Calculated properties

Within PET-OMat-S+D3(BJ) (machine-learned potential), BaCuAs in I41md is found to have a shear modulus (Hill average) of 33.17 GPa, a Young's modulus (Hill average) of 82.91 GPa, an elastic constant C11 of 92.27 GPa, an elastic constant C12 of 33.85 GPa, an elastic constant C13 of 32.25 GPa and an elastic constant C33 of 118.6 GPa.
Within PET-OMat-S+D3(BJ) (machine-learned potential), Zr2TiS4Se2 in Cm is found to have a shear modulus (Hill average) of 27.92 GPa, a Young's modulus (Hill average) of 68.06 GPa and a Poisson's ratio (Hill average) of 0.219.
Within r2SCAN, Fe2CoB2 in P4/mbm (remark: doubtful) is found to have a shear modulus (Hill average) of 157.6 GPa, a Young's modulus (Hill average) of 388.1 GPa, an elastic constant C11 of 439.6 GPa, an elastic constant C12 of 151.7 GPa, an elastic constant C13 of 162.3 GPa and an elastic constant C33 of 344.1 GPa.
AgCu5Zn4 in P4/mmm was studied in SevenNet-0 (machine-learned potential), where its shear modulus (Hill average) equals 12.91 GPa, its Young's modulus (Hill average) equals 37.28 GPa, its elastic constant C11 equals 110.3 GPa, its elastic constant C12 equals 109.6 GPa, its elastic constant C13 equals 108.5 GPa and its elastic constant C33 equals 114.6 GPa.
BaScSn in P4/nmm was studied in MACE-MPA-0 (machine-learned potential), where its shear modulus (Hill average) equals 15.31 GPa, its Young's modulus (Hill average) equals 37.23 GPa, its elastic constant C11 equals 46.26 GPa, its elastic constant C12 equals 8.77 GPa, its elastic constant C13 equals 15.56 GPa and its elastic constant C33 equals 27.36 GPa.
Within SevenNet-l3i5 (machine-learned potential), aluminum telluride (Al2Te3) in R-3 is found to have a shear modulus (Hill average) of 15.40 GPa, a Young's modulus (Hill average) of 40.31 GPa, an elastic constant C11 of 65.34 GPa, an elastic constant C12 of 31.64 GPa, an elastic constant C13 of 20.84 GPa and an elastic constant C33 of 46.76 GPa.
SrInClBr2 in P21/m was studied in PET-OMAD-S (machine-learned potential), where its shear modulus (Hill average) equals 6.61 GPa, its Young's modulus (Hill average) equals 17.37 GPa, its Poisson's ratio (Hill average) equals 0.313, its longitudinal speed of sound in a polycrystal equals 2.452 km/s, its transverse speed of sound in a polycrystal equals 1.279 km/s and its elastic Debye temperature equals 133.3 K.
Ca4Zn2Al in R-3m was studied in PET-MAD-S 1.6 (machine-learned potential), where its shear modulus (Hill average) equals 20.58 GPa, its Young's modulus (Hill average) equals 49.98 GPa, its elastic constant C11 equals 57.05 GPa, its elastic constant C12 equals 21.46 GPa, its elastic constant C13 equals 11.31 GPa and its elastic constant C33 equals 60.26 GPa.
Within PET-MAD-S 1.6 (machine-learned potential), Fr3Cu3Sb2 in R-3m is found to have a shear modulus (Hill average) of 4.77 GPa, a Young's modulus (Hill average) of 13.40 GPa, an elastic constant C11 of 31.90 GPa, an elastic constant C12 of 14.80 GPa, an elastic constant C13 of 21.16 GPa and an elastic constant C33 of 37.46 GPa.
Ba2NiF6 in P-3m1 was studied in PET-OMat-S (machine-learned potential), where its shear modulus (Hill average) equals 30.84 GPa, its Young's modulus (Hill average) equals 80.64 GPa, its elastic constant C11 equals 112.7 GPa, its elastic constant C12 equals 45.14 GPa, its elastic constant C13 equals 50.78 GPa and its elastic constant C33 equals 108.7 GPa.
Within SevenNet-l3i5 (machine-learned potential), V3Cr3W2 in C2 is found to have a shear modulus (Hill average) of 51.37 GPa, a Young's modulus (Hill average) of 143.8 GPa, a highest zone-centre vibration of the computed cell of 286.9 cm⁻¹, an energy of mixing from V3W and Cr3W in the Immm structure of -28.98 meV/atom, a Poisson's ratio (Hill average) of 0.400 and a longitudinal speed of sound in a polycrystal of 5.404 km/s.
Within PET-OMat-S (machine-learned potential), Co2NiPd11Sb2 in I4/mmm is found to have a shear modulus (Hill average) of 46.17 GPa, a Young's modulus (Hill average) of 125.5 GPa, a highest zone-centre vibration of the computed cell of 221.7 cm⁻¹, an energy of mixing from CoNi6Sb and CoPd6Sb in the P4/mmm structure of 1.742 meV/atom, a Poisson's ratio (Hill average) of 0.359 and a longitudinal speed of sound in a polycrystal of 4.409 km/s.
Within EAM (force field), Mo5Al in C2/m is found to have a shear modulus (Hill average) of 92.95 GPa, a Young's modulus (Hill average) of 240.7 GPa, a Poisson's ratio (Hill average) of 0.295, a longitudinal speed of sound in a polycrystal of 6.016 km/s, a transverse speed of sound in a polycrystal of 3.244 km/s and an elastic Debye temperature of 428.9 K.
Within PET-OMAD-S (machine-learned potential), Ca5Au4Ge in P4/mmm is found to have a shear modulus (Hill average) of 24.29 GPa, a Young's modulus (Hill average) of 63.15 GPa, an elastic constant C11 of 75.34 GPa, an elastic constant C12 of 38.95 GPa, an elastic constant C13 of 41.67 GPa and an elastic constant C33 of 78.64 GPa.
ordered InAs0.25P0.25Sb0.5 in I-4 was studied in PBEsol, where its shear modulus (Hill average) equals 24.27 GPa, its Young's modulus (Hill average) equals 62.80 GPa, its highest zone-centre vibration of the computed cell equals 297.6 cm⁻¹, its energy of mixing from In2PSb and In2AsSb in the I-42d structure equals 0.757 meV/atom, its Poisson's ratio (Hill average) equals 0.294 and its Vickers hardness (empirical estimate) equals 3.665 GPa.
Within MACE-MPA-0 (machine-learned potential), HfZrIr3W in R3m is found to have a shear modulus (Hill average) of 100.7 GPa, a Young's modulus (Hill average) of 266.9 GPa, a highest zone-centre vibration of the computed cell of 227.7 cm⁻¹, a Poisson's ratio (Hill average) of 0.326, a longitudinal speed of sound in a polycrystal of 4.852 km/s and a transverse speed of sound in a polycrystal of 2.466 km/s.
Within PET-OMat-S (machine-learned potential), Ti3TaNb2Ge4 in Amm2 is found to have a shear modulus (Hill average) of 81.53 GPa, a Young's modulus (Hill average) of 208.2 GPa, a highest zone-centre vibration of the computed cell of 300.6 cm⁻¹, an energy of mixing from Ti3Ta3Ge4 and Ti3Nb3Ge4 in the Amm2 structure of 9.582 meV/atom, a Poisson's ratio (Hill average) of 0.277 and a longitudinal speed of sound in a polycrystal of 5.730 km/s.
Ca3LaInSnGe4 in Pm was studied in SevenNet-l3i5 (machine-learned potential), where its shear modulus (Hill average) equals 18.87 GPa, its Young's modulus (Hill average) equals 50.11 GPa, its highest zone-centre vibration of the computed cell equals 187.0 cm⁻¹, its energy of mixing from La4InSnGe4 and Ca4InSnGe4 in the P4/m structure equals -3.214 meV/atom, its Poisson's ratio (Hill average) equals 0.328 and its longitudinal speed of sound in a polycrystal equals 3.774 km/s.
Within SevenNet-l3i5 (machine-learned potential), NiCu3 in R-3m is found to have a shear modulus (Hill average) of 50.23 GPa, a Young's modulus (Hill average) of 135.8 GPa, an elastic constant C11 of 187.6 GPa, an elastic constant C12 of 134.9 GPa, an elastic constant C44 of 77.24 GPa and a Poisson's ratio (Hill average) of 0.352.
Within PBEsol, La2YNi in Pnma is found to have a shear modulus (Hill average) of 16.16 GPa, a Young's modulus (Hill average) of 42.93 GPa, a Poisson's ratio (Hill average) of 0.328, a longitudinal speed of sound in a polycrystal of 3.126 km/s, a transverse speed of sound in a polycrystal of 1.581 km/s and an elastic Debye temperature of 175.2 K.
Within PET-OMAD-S (machine-learned potential), Sr2Ga3 in Cmcm is found to have a shear modulus (Hill average) of 22.12 GPa, a Young's modulus (Hill average) of 54.46 GPa, a Poisson's ratio (Hill average) of 0.231, a longitudinal speed of sound in a polycrystal of 3.663 km/s, a transverse speed of sound in a polycrystal of 2.166 km/s and an elastic Debye temperature of 237.9 K.
Within r2SCAN, Ga2STe2 in Cm is found to have a shear modulus (Hill average) of 18.54 GPa, a Young's modulus (Hill average) of 45.44 GPa, a Poisson's ratio (Hill average) of 0.225, a longitudinal speed of sound in a polycrystal of 3.282 km/s, a transverse speed of sound in a polycrystal of 1.954 km/s and an elastic Debye temperature of 209.2 K.
SrW2O6 in C2/m was studied in PBEsol, where its shear modulus (Hill average) equals 48.40 GPa, its Young's modulus (Hill average) equals 126.6 GPa, its Poisson's ratio (Hill average) equals 0.308, its longitudinal speed of sound in a polycrystal equals 4.875 km/s and its transverse speed of sound in a polycrystal equals 2.568 km/s.
Within PET-OMat-S (machine-learned potential), CuAgHPS4 in P1 is found to have a shear modulus (Hill average) of 18.46 GPa, a Young's modulus (Hill average) of 46.32 GPa, a highest zone-centre vibration of the computed cell of 2468 cm⁻¹, an energy of mixing from Ag2HPS4 and Cu2HPS4 in the P1 structure of -0.213 meV/atom, a Poisson's ratio (Hill average) of 0.255 and a longitudinal speed of sound in a polycrystal of 3.927 km/s.